Calculated properties

amorphous InGaZnO4 of low density (5.53 g/cm³), O atom (of a hydroxyl; neighbours Zn at 1.96 Å (which has 5 O), Zn at 2.11 Å (5 O), In at 2.26 Å (5 O); H at 0.974 Å; 0.97 Å from the defect) at interstitial H (charge +1; as a hydroxyl; nearest metals Zn at 2.3 Å, Zn at 2.4 Å, In at 2.5 Å, Ga at 2.7 Å and Ga at 3.4 Å), 1 eV broadening, energy scale calibrated to ZnO's measured peak / r2SCAN with a full core hole (remark: not checked against measurements; a learned potential made the glass) / cross section at the 1st of 2 maxima in the O K-edge NEXAFS spectrum: 1.83 Mb / X-ray absorption cross-section σ at the 2nd of 2 O K-edge peaks: 0.89 Mb